Calculated properties

- β-Al0.5Ga1.5O3/β-Al0.5In0.25Ga1.25O3 on β-Al0.5Ga1.5O3(001): a dielectric-dependent hybrid + spin-orbit coupling Ec(β-Al0.5In0.25Ga1.25O3) - Ec(β-Al0.5Ga1.5O3) -0.239 eV, calculated band gap of β-Al0.5Ga1.5O3 5.547 eV, calculated band gap of β-Al0.5In0.25Ga1.25O3 5.241 eV
- zircon-type YPO4 (100) with a Pt (001) overlayer: r²SCAN+rVV10 (remark: this method failed a lab check: a work of adhesion's change between two substrates) ideal work of separation 0.89 J/m², effective work of adhesion min(W_sep, 2γ_metal) 0.89 J/m², contact angle 130 deg
- cubic CdSe (110)/rhombohedral KPrTe2 (10-11) heterojunction: r²SCAN+rVV10 with HSE06 band edges (remark: 4f levels left out) Ev(CdSe) - Ev(KPrTe2) -0.67 eV, Ec(CdSe) - Ec(KPrTe2) -0.88 eV
- Si/Ta0.7Zr0.3O2.35 interface: r²SCAN with hybrid band edges (remark: a learned potential made the glass; this method failed its lab check) conduction band offset (barrier for electrons) 0.615 eV, valence band offset (barrier for holes) 3.812 eV
- Fm-3m Yb(100) on Pnma Ir3Si4(100): r²SCAN+rVV10 ideal work of separation 2.81 J/m², shortest interatomic distance across the interface 2.83 Å, contact potential difference -2.05 eV
- GaAs1−xPx (x = 0.125)–GaAs1−xSbx (x = 0.1875) heterointerface, strained to GaAs (001): HSE06 + spin-orbit coupling Ec(GaAs0.8125Sb0.1875) - Ec(GaAs0.875P0.125) -0.076 eV, Ev(GaAs0.875P0.125) - Ev(GaAs0.8125Sb0.1875) -0.336 eV, calculated band gap of GaAs0.875P0.125 1.401 eV, calculated band gap of GaAs0.8125Sb0.1875 0.989 eV
- monoclinic Cu2GeS3 (010) grown on orthorhombic Ba3P4 (100): r²SCAN+rVV10 shortest interatomic distance across the interface 2.19 Å
- tetragonal AgAlS2 (101) grown on tetragonal Cu2CdGeSe4 (001): r²SCAN+rVV10 ideal work of separation 0.50 J/m², shortest interatomic distance across the interface 2.23 Å, interface dipole potential step ΔV 0.42 eV
- Rh/O-terminated diamond (111) interface: r2SCAN areal energy density of the interface -0.16 J/m²
- orthorhombic PdSe2 (001) grown on tetragonal Cu2ZnSiTe4 (001): r²SCAN+rVV10 ideal work of separation 0.60 J/m², shortest interatomic distance across the interface 2.42 Å, interface dipole potential step ΔV 0.25 eV
- 4H-SiC/Ga0.6Al0.4O1.5 interface: r²SCAN with hybrid band edges (remark: a learned potential made the glass) valence band offset (barrier for holes) 2.721 eV
- monolayer WSe2/Tm2O3 interface: r2SCAN (remark: a learned potential made the glass; this method failed its lab check) gate insulator density ρ_ins 8.942 g cm⁻³, optical dielectric constant of the insulator 3.737
- β-Ta2N (0001) grown on B3 AlSb (111)B: r²SCAN+rVV10 (remark: this method failed a lab check: work of separation) ideal work of separation 3.33 J/m²
- film of Cu3W on ZrO2: r2SCAN (remark: a learned potential made the glass) work function of the metal surface exposed by separating the interface 4.157 eV, ideal work of separation with unrelaxed surfaces 1.450 J/m²
- Ni3Sn4 on GaN(10-10): r2SCAN areal energy density of the interface 1.67 J/m²
- Fm-3m LaBi(100) on Fm-3m Rb2TeCl6(100): r²SCAN+rVV10 shortest interatomic distance across the interface 2.75 Å, interface dipole potential step ΔV 0.49 eV
- cubic CoSi2 (111)/cubic RbHgF3 (100) Schottky contact: r²SCAN+rVV10 with HSE06 band edges (remark: this method failed a lab check: a barrier's change between two metals on one substrate) n-type SBH -0.06 eV, p-type SBH 2.29 eV
- Lu/β-Ga2O3 (-201) interface: r2SCAN areal energy density of the interface -8.90 J/m²
- P42/mnm RuO2(110) on R-3m MoB2(10-14): r²SCAN+rVV10 ideal work of separation 3.12 J/m², shortest interatomic distance across the interface 1.38 Å, contact potential difference 0.65 eV
- rhombohedral oxyfluoride-type YOF (0001) with a Be (0001) overlayer: r²SCAN+rVV10 with HSE06 band edges n-type SBH 3.35 eV
- A15 Nb3Au (111) grown on α-GaGeTe (0001): r²SCAN+rVV10 shortest interatomic distance across the interface 2.84 Å, interface dipole potential step ΔV -0.76 eV
- Pb-ended tetragonal perovskite-type PbTiO3 (100) with a Cu3Au (111) overlayer: r²SCAN+rVV10 interfacial spacing d 2.54 Å
- cubic C (100) grown on K2NiF4-type Ba2ZrS4 (001): r²SCAN+rVV10 ideal work of separation 0.78 J/m², shortest interatomic distance across the interface 1.85 Å, interface dipole potential step ΔV 2.34 eV
- tetragonal CoPt (100) grown on orthorhombic Ag2O3 (110): r²SCAN+rVV10 shortest interatomic distance across the interface 1.72 Å, interface dipole potential step ΔV -2.16 eV